Calculated properties

CoB2O4 (C2/c), up-down-up-down spin configuration by DFT (PBEsol) -> electronic density of states near the Fermi level (within about 0.4 eV) 0.530 states/eV per atom, largest local magnetic moment (spin contribution) 2.423 μ_B, energy relative to the state initialized with parallel spins 399.7 meV per Co atom
V8FeCoZn2 (I4/mmm) by DFT (PBEsol) -> electronic density of states near the Fermi level (within about 0.4 eV) 1.238 states/eV per atom, spin polarisation near the Fermi level 7.82 %, c11 269.5 GPa, c12 158.5 GPa, c13 155.4 GPa, c33 236.9 GPa
FeWB2 (Pnma) by DFT (PBEsol) -> electronic density of states near the Fermi level (within about 0.4 eV) 0.464 states/eV per atom
TiReS4 (P-3m1) by rev-vdW-DF2 -> electronic density of states near the Fermi level (within about 0.4 eV) 0.631 states/eV per atom, largest local magnetic moment (spin contribution) 0.000 μ_B
GeSi3C3Sn (P3m1), uniaxial strain ε = -1% along [0001] by rMS-RPBEl -> electronic density of states near the Fermi level (within about 0.4 eV) 0.118 states/eV per atom, strain energy Es 1.226 meV/atom, longitudinal stress in uniaxial tension (+) or compression (−) -3.034 GPa
Al6Eu2CaGe6 (P-31m), ε_biax = -4.5% in the (0001) plane by optPBE-vdW -> electronic density of states near the Fermi level (within about 0.4 eV) 0.869 states/eV per atom, spin polarisation near the Fermi level 87.77 %, largest local magnetic moment (spin contribution) 6.545 μ_B
Al2BN2P (P3m1) by DFT-LDA -> electronic density of states near the Fermi level (within about 0.4 eV) 0.139 states/eV per atom
Ti2FeIr2PdZnGa (I212121), -1.2% uniaxial strain along [100] by r2SCAN meta-GGA -> electronic density of states near the Fermi level (within about 0.4 eV) 0.374 states/eV per atom, spin polarisation near the Fermi level -9.92 %, largest local magnetic moment (spin contribution) 1.360 μ_B, strain energy Es 1.289 meV/atom, longitudinal stress in uniaxial tension (+) or compression (−) -2.550 GPa
RbCoF3 (P4/mmm) by DFT (PBEsol) -> electronic density of states near the Fermi level (within about 0.4 eV) 0.702 states/eV per atom, largest local magnetic moment (spin contribution) 2.640 μ_B; vs lab value: RbCoF3 (phase not stated): ordered moment 3 μB (for Co, 4.2 K)
Zn2Au2Ba3P4 (P-3m1), ε_biax = -3% in the (0001) plane by optB88-vdW -> electronic density of states near the Fermi level (within about 0.4 eV) 0.196 states/eV per atom
Pd3O8 (R-3) by HLE17 -> electronic density of states near the Fermi level (within about 0.4 eV) 0.507 states/eV per atom
ordered Be2Hf0.25Ti0.75 (Fmmm), at the lattice parameters of Be8HfZr3 by PBEsol+SOC -> electronic density of states near the Fermi level (within about 0.4 eV) 0.694 states/eV per atom
Al6CuCoPt4 (I4/mmm), ε_biax = +1% in the (001) plane by WC -> electronic density of states near the Fermi level (within about 0.4 eV) 0.361 states/eV per atom
Ni2PtFe2Mn (P4mm) by DFT (PBEsol) (remark: doubtful) -> electronic density of states near the Fermi level (within about 0.4 eV) 0.954 states/eV per atom, largest local magnetic moment (spin contribution) 3.170 μ_B
Zn5Au (P2_1/m) by DFT (PBEsol) -> electronic density of states near the Fermi level (within about 0.4 eV) 0.260 states/eV per atom
PdZrSb (Pnma) by DFT (PBEsol) -> electronic density of states near the Fermi level (within about 0.4 eV) 0.501 states/eV per atom
GaPtCo2Ge (Amm2), P = 6 GPa by MS-PBEl -> electronic density of states near the Fermi level (within about 0.4 eV) 0.632 states/eV per atom, largest local magnetic moment (spin contribution) 1.701 μ_B
InPd6Cr (P4/mmm), uniaxial strain ε = +1% along [100] by r2SCAN meta-GGA -> electronic density of states near the Fermi level (within about 0.4 eV) 0.818 states/eV per atom, largest local magnetic moment (spin contribution) 3.390 μ_B
Zn4Rh8CdMgSi2 (I4/mmm), under +3% shear between [001] and [100] by HSE06 hybrid DFT -> electronic density of states near the Fermi level (within about 0.4 eV) 0.250 states/eV per atom, strain energy Es 3.959 meV/atom, shear stress τ 3.057 GPa
BaCoO2 (Cmme), -1.5% biaxial strain in the (010) plane by DFT (PBEsol) -> electronic density of states near the Fermi level (within about 0.4 eV) 0.782 states/eV per atom, largest local magnetic moment (spin contribution) 1.972 μ_B, mean in-plane normal stress in the tension-positive convention -3.372 GPa
NbHf3C2Si2 (P3m1) by EV93 -> electronic density of states near the Fermi level (within about 0.4 eV) 0.402 states/eV per atom
B2 CoFe (Pm-3m) by HSE06 hybrid DFT -> electronic density of states near the Fermi level (within about 0.4 eV) 0.133 states/eV per atom, spin polarisation near the Fermi level 71.83 %, largest local magnetic moment (spin contribution) 3.339 μ_B; vs lab value: ordered moment 3 μB (B2, for Fe, ordered alloy, approximate value, polarised neutron diffraction)
CrHfCN (I-4m2) by r2SCAN+rVV10 -> electronic density of states near the Fermi level (within about 0.4 eV) 0.242 states/eV per atom, spin polarisation near the Fermi level 41.76 %, largest local magnetic moment (spin contribution) 2.553 μ_B
AgNiB2Br8 (P-3m1) by DFT (PBEsol) (remark: doubtful: the average over energy may be far from the value at the Fermi level itself, and can even change the other way) -> electronic density of states near the Fermi level (within about 0.4 eV) 0.257 states/eV per atom
Al7Mo6 (R-3m) by optB88-vdW -> electronic density of states near the Fermi level (within about 0.4 eV) 0.574 states/eV per atom
CuAsTe (Pbcn) by TM -> electronic density of states near the Fermi level (within about 0.4 eV) 0.208 states/eV per atom
Mo10B4AsP (I422), uniaxial strain ε = +2% along [100] by SCAN+rVV10 -> electronic density of states near the Fermi level (within about 0.4 eV) 0.637 states/eV per atom
UAs2 (Pnma), ε_biax = +1.2% in the (100) plane by HSE06 hybrid DFT -> electronic density of states near the Fermi level (within about 0.4 eV) 0.124 states/eV per atom, spin polarisation near the Fermi level 37.46 %, largest local magnetic moment (spin contribution) 1.904 μ_B; vs lab value: unstrained UAs2 (tetragonal, P4/nmm): ordered moment 1.6 μB (for U, neutron diffraction)
FeCrB8 (Pmn2_1), P = 8 GPa by SG4 -> electronic density of states near the Fermi level (within about 0.4 eV) 0.236 states/eV per atom
Sc5LuSe4P4 (P-1) by DFT (PBEsol) -> electronic density of states near the Fermi level (within about 0.4 eV) 0.418 states/eV per atom
As2PTe3 (P-3m1) by rev-vdW-DF2 -> electronic density of states near the Fermi level (within about 0.4 eV) 0.224 states/eV per atom
Nb3Si5C8 (P3m1), uniaxial strain ε = +1.2% along [1-100] by DFT (PBEsol) -> electronic density of states near the Fermi level (within about 0.4 eV) 0.346 states/eV per atom, strain energy Es 1.610 meV/atom, longitudinal stress in uniaxial tension (+) or compression (−) 4.049 GPa